Simulation summary

KGeSb (P63mc, no. 186)
functional: TPSS
hole mass (harmonic mean over directions): 0.280 m_e

KAgTa2O6 (P4/mmm), 1 + 1 superlattice
functional: DFT-PBE
mean electron effective mass: 0.42 m_e

Sr2Pd4As2SbP (P4mm, no. 99), superlattice, 1/1 stacking
functional: DFT-PBE
formation energy: -0.76 eV/atom

Bi2S3, sheet, two layers, parallel, S over a deeper S
functional: LDA (VWN)
computed smallest direct gap: 0.611 eV

CuI (copper monoiodide), 2D sheet, 180°-twisted bilayer with I in the hollow position
functional: revPBE+D3(BJ)
computed band gap: 1.92 eV

Co2PdPtNi2 (P3m1), 1 + 1 superlattice
functional: DFT-PBEsol
volume: 12.2 Å³/atom

MgGeAs2 (I-42d)
functional: DFT-PBEsol
formation energy: -0.23 eV/atom

Ag2GaAlS4 (I-4, no. 82)
functional: DFT-PBEsol
volume: 20.8 Å³/atom

HfZrN2 (P-6m2)
functional: LDA (VWN)
computed band gap: 0.00 eV

TiSe2, sheet
functional: DFT (LDA)
remark: doubtful: it includes the strain energy of another functional's geometry
formation energy: -1.08 eV/atom

InS (indium(II) sulfide), 2D sheet, 180°-twisted bilayer with S in the hollow position
functional: MACE-MPA-0+D3(BJ) (machine-learned potential)
binding energy of the two layers: 0.300 J/m²

PtSSe, 2D sheet, parallel bilayer, Se-on-S stacking
functional: PET-OMat-S+D3(BJ) (machine-learned potential)
binding energy of the two layers: 0.304 J/m²

GdScO3 (gadolinium scandium oxide) (P-3m1, no. 164), superlattice, 4/4 stacking
functional: B3LYP+D3(BJ)-ATM
remark: doubtful: the k-points may have missed a band edge, or a crossing of bands
computed band gap: 5.47 eV

InGaSSe, sheet
functional: PBE+D3(BJ)
ionization energy: 5.87 eV

MnFeS2O8 (C2/m, no. 12), superlattice, 1/1 stacking
functional: MACE-MPA-0 (machine-learned potential)
shear modulus (Hill average): 28.96 GPa
Young's modulus (Hill average): 74.34 GPa
highest zone-centre vibration of the computed cell: 1136 cm⁻¹
Poisson's ratio (Hill average): 0.283
longitudinal speed of sound in a polycrystal: 5.404 km/s
transverse speed of sound in a polycrystal: 2.971 km/s

InAl3As2P2 (Pmm2, no. 25), superlattice, 2/2 stacking
functional: DFT-r2SCAN
volume: 22.9 Å³/atom

PbSe (lead monoselenide), 2D sheet, bilayer, 180° twist, Pb on top of Pb
functional: WC
computed band gap: 0.33 eV

BiSbSeTe2, 2D sheet
functional: DFT-HSE06
remark: doubtful
electron affinity: 4.23 eV

HfSTe, 2D sheet, bilayer, 180° twist, Te on top of S
functional: PBE+D3(BJ)
remark: doubtful
work function: 4.82 eV

AsSbSe2Te, 2D sheet, bilayer, 180° twist, Se on top of Te
functional: r2SCAN+D3(BJ)
remark: doubtful
ionization energy: 5.37 eV

Na2O (sodium monoxide) (Fm-3m, no. 225)
functional: DFT-PBE
remark: doubtful: it includes the strain energy of another functional's geometry
formation energy: -1.19 eV/atom
experiment: formation enthalpy = -414.22 kJ/mol, or -1.431 eV/atom (298.15 K)

PtS2 (platinum disulphide), 2D sheet, bilayer, 180° twist, S on top of S
functional: PBE+D3(BJ)
lattice constant a: 3.536 Å
mean distance to the nearest neighbour: 2.388 Å
height between the outermost atoms: 8.490 Å
spacing of the two layers' centres: 6.008 Å

CoNiSi2Ge2 (R3m, no. 160), superlattice, 2/2 stacking
functional: MACE-MPA-0 (machine-learned potential)
formation energy: -0.29 eV/atom

LiNbNCl (P-6m2, no. 187)
functional: PW91
remark: doubtful
density of states within about 0.4 eV of the Fermi level: 0.423 states/eV per atom